amorphous ZrO$_2$ on an amorphous SiO$_2$ substrate, Zr atom (bonded to 7 O at 1.97 to 2.55 Å; 2.8 Å from the defect's centre; 2.9 Å into the amorphous ZrO2 from the interface) at interstitial H (charge +1; 4.6 Å into the amorphous ZrO2 from the interface) in a stack; PBEsol ΔSCF on HSE06 geometries (remark: atoms' shifts narrowly missed their lab check; one small model of the interface); core-level Zr 3d binding-energy shift (relative to the mean line inside the amorphous ZrO2 without the defect) 0.12 eV; initial-state part of the Zr 3d shift (relative to the mean line inside the amorphous ZrO2 without the defect) 0.06 eV; final-state (screening) part of the Zr 3d shift (relative to the mean line inside the amorphous ZrO2 without the defect) 0.06 eV
sapphire (Al$_2$O$_3$), interstitial H paired with substitutional Y on the Al site, charge -1, atom: Al with 1 H at 1.59 Å and 6 O at 1.91 to 2.10 Å, 1.6 Å from the defect; PBEsol ΔSCF on r²SCAN geometries (remark: such values missed their lab check, which had only other elements); core-level Al 2p binding-energy shift (relative to the perfect crystal) -0.55 eV
P42/nmc tetragonal HfO$_2$ containing 3.12% scandium and 3.12% phosphorus on the metal sites, stress-free, one quasi-random Hf30ScPO64 cell; HSE06 (remark: not checked against measurements; the tetragonal cell is distorted, and is tetragonal only on average); theoretical band gap (counting any defect levels) 6.23 eV
gas-phase proton-transfer reaction BCl(NH$_2$)$_2$ + NH$_3$ → B(NH$_2$)$_3$ + HCl; transition-state theory with Eckart tunneling on r²SCAN-D4//ωB97X-D3(BJ) (remark: the same calculation in ωB97M-V missed its lab check on rates); log10 of the rate constant in cm³ molecule⁻¹ s⁻¹ (100 °C, high-pressure limit) -18.9; log10 of the rate constant in cm³ molecule⁻¹ s⁻¹ (200 °C, high-pressure limit) -17.7; log10 of the rate constant in cm³ molecule⁻¹ s⁻¹ (300 °C, high-pressure limit) -16.9; log10 of the rate constant in cm³ molecule⁻¹ s⁻¹ (400 °C, high-pressure limit) -16.4
bare Si(100)-p(2×2) surface with asymmetric dimers, one impact of a neutral 50 eV Kr atom, incident along the normal, on a line that passes 1.79 Å from Si at the top and 0.84 Å from Si 1.4 Å below the top, slab at 0 K, depths below the host's highest atom, negative above it; r²SCAN molecular dynamics (remark: one trajectory, not a mean); kinetic energy of the slab (at 1.2 fs) 0.00 eV; kinetic energy of the slab (at 7.3 fs) 0.00 eV; kinetic energy of the slab (at 13.3 fs) 0.01 eV; kinetic energy of the slab (at 19.5 fs) 0.10 eV; kinetic energy of the slab (at 25.7 fs) 0.59 eV; kinetic energy of the slab (at 32.3 fs) 2.30 eV
fragmentation Ta(CH$_3$O)(NH$_2$)(a) → Ta(CH$_3$O)(a) + NH$_2$(a) on (10-11)-oriented ε-TaN with nitrogen termination; RPBE//rev-vdW-DF2 (remark: this method puts whole depositions too far uphill); reaction energy (each species adsorbed separately) -0.13 eV
low-density amorphous structure of InGaZnO$_4$ at 4.75 grams per cubic centimetre, metal with the most spin at an O vacancy (charge +1); r²SCAN (remark: not checked against measurements; a learned potential made the glass; this method's Ga and In couplings were 30 to 70% too small in two measured radicals; the isotropic part lacks core polarization; such forms are almost never the stable ones; some sites may ionize in a larger cell); isotropic ¹¹⁵In hyperfine coupling (mean over 22 sites where that is In) 3479 MHz; isotropic ¹¹⁵In hyperfine coupling (lowest of 22 sites where that is In) 1511 MHz; isotropic ¹¹⁵In hyperfine coupling (highest of 22 sites where that is In) 6941 MHz; scatter (1σ) of the isotropic ¹¹⁵In hyperfine coupling (over 22 sites where that is In) 1563 MHz; isotropic ¹¹⁵In hyperfine coupling (mean over the 7 sites where it's bonded to 3 O) 4512 MHz; isotropic ¹¹⁵In hyperfine coupling (mean over the 13 sites where it's bonded to 4 O) 2931 MHz
the gas-phase ligand exchange B(CH3)3 + SiH3N(CH3)2 → B(CH3)2(N(CH3)2) + SiH3CH3; transition-state theory with Eckart tunneling on ωB97M-V//ωB97X-D3(BJ) (remark: not checked against measurements); log10 of the rate constant in cm³ molecule⁻¹ s⁻¹ (100 °C, high-pressure limit) -29.3; log10 of the rate constant in cm³ molecule⁻¹ s⁻¹ (200 °C, high-pressure limit) -26.6; log10 of the rate constant in cm³ molecule⁻¹ s⁻¹ (300 °C, high-pressure limit) -24.8; log10 of the rate constant in cm³ molecule⁻¹ s⁻¹ (400 °C, high-pressure limit) -23.5
β-Ga$_2$O$_3$:Se (C2/m, [Se] = 6.3×10²⁰ cm⁻³, on 1.11% of O sites), periodic array of neutral dopants, site beside 3 Ga (1 of them tetrahedral), at the undoped r2SCAN lattice, no spin-orbit coupling; r²SCAN (remark: not checked against measurements); theoretical mean energy of the lowest impurity band in the gap (above the valence band edge) 0.21 eV; theoretical bottom of the lowest impurity band in the gap (above the valence band edge) 0.19 eV; theoretical top of the lowest impurity band in the gap (above the valence band edge) 0.24 eV; filling of the lowest impurity band in the gap 100 %; share on Se of the lowest impurity band in the gap 22 %; share on Se's neighbors of the lowest impurity band in the gap 8 %
the reaction AlI3* → AlI2* + I* on Al/Sc-terminated Al3Sc(111) precovered with 2.5 acac per nm², 2.03 nm² cell, acac: acetylacetonate; RPBE//rev-vdW-DF2 (remark: the layer rearranges into a higher form than its reference, and a lower one may exist; any barrier to entering the layer is left out); energy of the transition state relative to the gas-phase reactant 1.05 eV
a 6-atom Nb cluster on bare GaN(10-10), lowest heaped or upright form; r²SCAN+rVV10; shortest Nb-Nb distance within the cluster 2.29 Å; shortest distance to a surface N atom 1.97 Å; net Bader charge on the cluster 2.47 e; net Hirshfeld spin moment on the cluster 1.4 μB; adhesion energy against the free cluster frozen in this shape (positive if bound) 13.37 eV
(0001)-oriented wurtzite-phase ZnO, surface-hydroxylated to 5.6 bridging OH groups/nm², C atom (in CH3Zn; bonded to 3 H and Zn) of the adsorbed product of the step O-H* + ZnMe2 → O-ZnMe* + CH4, coverage 0.92 per nm²; r²SCAN ΔSCF on r²SCAN+rVV10 geometries (remark: its lab check passed, but had no case like this; the slab has an unscreened polarization field; the slab's own field lowers the top's lines by roughly 0.2 eV against the substrate's; the product may have lower forms); core-level C 1s binding energy (from the vacuum level of the adsorbate-free surface, calibrated to one measured line) 287.11 eV
titanium silicide TiSi$_2$ (#63), vacancy-assisted Ir migration, on Ti's site, paired with a vacancy of Ti, axes a < c < b; r²SCAN (remark: not checked against measurements; activation energies built on it missed their lab check); migration barrier (along [100]) 4.08 eV; upper bound on the migration barrier (within the (010) plane) 4.62 eV; upper bound on the migration barrier (in all three dimensions) 6.14 eV; top of the highest hop in which the guest moves (above the lowest guest-vacancy pair) 4.08 eV
ordered Mg$_{0.5}$Zn$_{0.5}$Se (#115), substitutional Ni on the Zn site, an ordered alloy, with the pure elements as reservoirs; r²SCAN+rVV10 with HSE06 band edges (remark: not checked against measurements); formation energy with Fermi level in mid gap 1.53 eV; most stable charge with Fermi level in mid gap 0.00 e
gaseous TeF5, name: tellurium pentafluoride; binary-encounter-Bethe (BEB) theory on G0W0 levels//ωB97X-D3(BJ) (remark: not checked against measurements); total electron-impact ionization cross section at 15 eV 0.0738 Å²; total electron-impact ionization cross section at 20 eV 1.14 Å²; total electron-impact ionization cross section at 30 eV 4.00 Å²; total electron-impact ionization cross section at 50 eV 7.19 Å²; total electron-impact ionization cross section at 70 eV 8.57 Å²; total electron-impact ionization cross section at 100 eV 9.23 Å²
aqueous cleavage of the Si-O bond of Si(OH)3-OGe(OH)3 (a cluster model of SiGe's oxide) by HF with H3PO4, 3 further explicit waters, etchant at 1 mol/L, its parts already together, associative path; ωB97M-V/C-PCM//B3LYP-D4 (remark: this method missed its lab check; the change with temperature is unreliable); log10 of the Eyring rate per bond in s⁻¹ (80 °C, 1 mol/L of preassociated etchant) -0.3; log10 of the Eyring rate per bond in s⁻¹ (160 °C, 1 mol/L of preassociated etchant) -0.3
zinc telluride ZnTe, substitutional Fe on the Zn site, neutral, 4 unpaired electrons; r²SCAN + T-matrix and Boltzmann transport (remark: this method missed its lab check; leaves out scattering by the defect's spin or reorientation); threshold defect concentration (lowering the lattice thermal conductivity at 300 K by 10%) 1.9e+20 cm⁻³
amorphous In-Ga-O with In:Ga = 2:1, O atom (bonded to 2 In and 1 Ga; to 2 In and 2 Ga without the defect; 3.00 Å from the defect) at two interstitial H from a split H2 (charge 0; as one H on metal and a hydroxyl; the metals nearest to either H are In at 1.8 Å, Ga at 2.6 Å, In at 2.7 Å, In at 2.7 Å and In at 2.8 Å); r²SCAN (remark: not checked against measurements; a learned potential made the glass; with the core hole its sign may differ); initial-state O 1s binding-energy shift (relative to its element's mean in the defect-free film) 0.22 eV; initial-state O 1s binding-energy shift (relative to the same atom without the defect) 0.00 eV
the reaction SiH2Cl2* → SiH2Cl* + Cl* on Ru/Si-terminated CsCl-type RuSi(110) precovered with 16.5 Ru per nm², 0.97 nm² cell; r²SCAN+rVV10//rev-vdW-DF2 (remark: the same calculation in rev-vdW-DF2 missed its lab check on clean surfaces' barriers; the surface itself rearranges; the program warned about an electronic state; a lower path, on which other bonds change too, may exist; the path may rise further; only an estimate, as no saddle converged); energy of the transition state relative to the gas-phase reactant -0.58 eV
Ge4Se3S (P-1), Li on Ge's site, an ordered alloy, on the 2i site with 1 S + 2 Se neighbours at a mean 2.53 Å; DD-RSH-CAM + a hydrogenic model with r²SCAN's band mass (remark: this method missed its lab check); transition level above valence band (0/-1) 0.04 eV; transition level below conduction band (0/-1) 1.37 eV
beta-Ga$_2$O$_3$, native O interstitial paired with substitutional Ge on the Ga site, charge +1, at a 6-fold site of Ga and a 3-fold site of O, C1 symmetry, atom: the defect's O, with 1 O and 1 Ge as neighbours; r²SCAN; single-atom (Einstein) wavenumber (stiffest axis, with all other atoms held) 810 cm-1; single-atom (Einstein) wavenumber (middle axis, with all other atoms held) 529 cm-1; single-atom (Einstein) wavenumber (softest axis, with all other atoms held) 225 cm-1
Ir(111)-(2×2) with 0.25 ML of O in fcc sites, Cl atom (in Cl4Nb; bonded to Nb, and to Ir of the surface; Cl-Nb 2.52 Å, Cl-surface Ir 2.42 Å; one of 2 alike) of reacted NbCl5 (split into Cl4Nb (on Ir and O) and Cl (on Ir)), coverage 0.98 per nm²; r²SCAN+rVV10 (remark: other products may be lower); height above the adsorbate-free surface's top heavy atom 1.2 Å
amorphous In-Ga-Zn oxide (In:Ga:Zn = 4:1:1), Ga atom (bonded to 4 O at 1.82 to 1.87 Å) (the 2nd highest in coupling of 3 such), defect-free, quenched sample 5; HSE06 on r²SCAN geometries (remark: such values missed their lab check; a learned potential made the glass); quadrupole coupling C_Q of ⁷¹Ga 6.9 MHz
aminated monoclinic HfO$_2$(001) with 3.8 bridging NH$_2$ and 3.8 bridging OH per nm², band of the symmetric N-H stretch of weakly hydrogen-bonded NH2 bonded to two Hf (2 modes per cell) at the reacting site after the step N-H* + HfCl4 → N-HfCl3* + HCl, 1.1 nm² cell; PBEsol (remark: the product may have lower forms); mean length of the stretching bonds 1.028 Å
CH$_3$CH(CH$_3$)OH(ads) → CH$_3$CH(CH$_2$)OH(ads) + H(ads) on Mo(110) at a CH$_2$CHCHCH$_2$ precoverage of 1.8 nm⁻², 1.12 nm² cell; harmonic transition-state theory on r²SCAN+rVV10//rev-vdW-DF2 (remark: the same calculation in rev-vdW-DF2 missed its lab check on clean surfaces' barriers; the layer has a lower arrangement that the search missed; may be too fast, as any rise to the separated fragments isn't counted); log10 of the forward rate constant in s⁻¹ (200 °C) 7.0; log10 of the forward rate constant in s⁻¹ (300 °C) 7.9; log10 of the forward rate constant in s⁻¹ (400 °C) 8.6
transition state for gas-phase ligand exchange between SiCl$_2$(CH$_2$CH$_3$)$_2$ and Zn(C$_2$H$_5$)$_2$ to give SiCl(CH$_2$CH$_3$)$_3$ and Zn(C$_2$H$_5$)Cl, singlet path; ωB97X-D3(BJ); Si-Cl distance (breaking bond) 2.24 Å; Si-Cl Mayer bond order (breaking bond) 0.83; Zn-C distance (breaking bond) 2.01 Å; Zn-C Mayer bond order (breaking bond) 0.78; Si-C distance (forming bond) 2.66 Å; Si-C Mayer bond order (forming bond) 0.27
gaseous BO(OH), name: hydroxooxoboron; binary-encounter-Bethe (BEB) theory on G0W0 levels//ωB97X-D3(BJ) (remark: not checked against measurements); total electron-impact ionization cross section at 200 eV 4.24 Å²; total electron-impact ionization cross section at 500 eV 2.66 Å²; total electron-impact ionization cross section at 1000 eV 1.65 Å²
O interstitial (O_i) near the interface, o-Hf$_{0.5}$Zr$_{0.5}$O$_2$(100) on a-Al$_2$O$_3$, 2.4 Å into the amorphous Al2O3 from interface 1, bonded to 4 Al at charge 0, bonded to 3 Al at charge -2; HSE06 (remark: one site in one model; shallow levels aren't counted); stable charge with the Fermi level at the VBM of orthorhombic Hf0.5Zr0.5O2 0.00 e; stable charge with the Fermi level at the CBM of orthorhombic Hf0.5Zr0.5O2 -2 e
aqueous-phase hydrolysis of the Zr-O linkage by water in the Zr(OH)F$_2$-OZr(OH)$_3$ cluster representing ZrO$_2$, 3 further explicit waters, in pure water, hydrolysis; r²SCAN-D4/SMD//B3LYP-D4 (remark: this method missed its lab check; the change with temperature is unreliable; the metal has fewer neighbors than in many solids, so may react far more easily than its film; the metal may hold too few waters; ωB97M-V's barriers on metals are below measured ones; forms with a further bridge, which can be much lower, were left out); log10 of the Eyring rate per bond in s⁻¹ (80 °C, in pure water) 5.9; log10 of the Eyring rate per bond in s⁻¹ (160 °C, in pure water) 7.1
ordered Hf$_{0.5}$Zr$_{0.5}$O$_2$ (#7), vacancy on the O sublattice paired with substitutional Sr on the Hf site, polar orthorhombic phase, Hf and Zr in alternate (001) planes, charge +1, spin 1/2, on the O site with 2 Hf and 1 Zr at a mean 2.11 Å, about C1 symmetry, nucleus: O with 1 Hf at 2.11 Å, 2 Zr at 2.17 to 2.18 Å and 1 Sr at 2.72 Å, 2.67 Å from the atom with the most spin; HSE06 (remark: this charge is never the stable one); principal ¹⁷O hyperfine value (smallest in size) -1.84 MHz; principal ¹⁷O hyperfine value (middle in size) -2.02 MHz; principal ¹⁷O hyperfine value (largest in size) -11.6 MHz; core-polarization part of the isotropic ¹⁷O hyperfine coupling 2.52 MHz
h-BN (#194), substitutional Si on the B site paired with a B antisite on the N site, at the measured lattice, charge 0, spin 1/2, about Cs symmetry, nucleus: N with 3 B at 1.45 to 1.46 Å, 3.18 Å from the atom with the most spin; PBEsol on HSE06 geometries; isotropic ¹⁴N hyperfine coupling a 2.27 MHz; axial ¹⁴N hyperfine coupling b (A∥ = a + 2b) 0.88 MHz; quadrupole coupling eQVzz/h of ¹⁴N -0.09 MHz; net spin on the atom (in its Voronoi cell) 0.016 electrons
NbSi2 (P6222), free-standing 0.43 nm thick (10-11) film, 11 atomic layers, both faces Si-terminated and cut 0.67 Å above the next Si layer; PBEsol on rescaled r²SCAN geometries (remark: this method missed its lab check on elements' work functions; the relaxation wasn't fully converged); work function 4.87 eV